{"compound": "C dangling bond with three Si back bonds near the interface of SiO2 on 4H-SiC{0001} polar faces", "system": "0.8 Å into the 4H-SiC from interface 2, the C face, (000-1), of 4H-SiC against SiO2, total charge -1, reaction: C-H + H in a bond of the channel → bare C + H2", "method": "DFT-r2SCAN", "remark": "one path at one site in one model; the bonds that change differ from those named; only one step of a longer route, starting from an intermediate; the same calculation in HSE06 missed its lab check", "energy of the final state relative to the initial state [eV]": 1.47}